First-principles data

r2SCAN predicts that AgZnNbO4 [I-4] (+1.5% biaxial strain in the (001) plane) has an energy relative to the unstrained cell of 0.533 meV/atom and a mean in-plane stress, positive in tension of 0.439 GPa.